{"compound": "TlCuZrSe2S", "space_group": "Cmcm", "method": "r²SCAN", "elastic constant (C11) [GPa]": 105, "elastic constant (C12) [GPa]": 22.2, "elastic constant (C13) [GPa]": 19.0, "elastic constant (C22) [GPa]": 54.6, "elastic constant (C23) [GPa]": 23.1, "elastic constant (C33) [GPa]": 137}
{"compound": "ScZrInGa", "space_group": "P4mm", "method": "r²SCAN", "elastic constant (C11) [GPa]": 118, "elastic constant (C12) [GPa]": 77.7, "elastic constant (C13) [GPa]": 70.8, "elastic constant (C33) [GPa]": 136, "elastic constant (C44) [GPa]": 70.3, "elastic constant (C66) [GPa]": 37.0}